Computed values

formula & theory & remark & heat of reaction at 298 K (ΔH, negative if exothermic) [kJ mol⁻¹] & Gibbs free energy of reaction at 298 K and 1 bar [kJ mol⁻¹] & Gibbs free energy of reaction at 500 K and 1 bar [kJ mol⁻¹] & Gibbs free energy of reaction at 700 K and 1 bar [kJ mol⁻¹] \\
\hline
gas-phase reaction W(NMe2)5 → WH(NMe2)4 + MeN=CH2 & ωB97M-V//PBE0-D3(BJ) & not checked against measurements & 125.4 & 69 & 31 & -7 \\